Calculated properties

[DFT-LDA] CS2 (carbon disulphide) (#205): conduction-band effective mass = 1.60 m0